Task: estimate the r2SCAN on HSE06 geometries result for C on Si's site next to Hf on Si's site in beta-Si3N4 [P63/m] (charge +1, spin 1/2, about C1 symmetry, nucleus: C with 3 N at 1.34 to 1.39 Å, part of the defect, 2.67 Å from the atom with the most spin).
Answer: net spin within the atom's Voronoi cell 0.000 electrons